DFT results

We ran r2SCAN+SOC on CdInAsS [R3m, no. 160] (remark: The undoped crystal's own electrons and holes change the coefficient by 10 μV/K or more up to 10¹⁸ per cm³ at 600 K and up to 10¹⁹ at 900 K, and the second set's often at heavier doping and lower temperature too. Those values, of which some even have their sign reversed, hang on the gap, and on giving electrons and holes the same relaxation time. r2SCAN usually makes a gap too narrow. HSE06 gives these bands a gap of 0.80 eV) and found that its S (undoped, 300 K) is -447 μV K⁻¹, its S (undoped, 600 K) is -276 μV K⁻¹ and its S (undoped, 900 K) is -194 μV K⁻¹.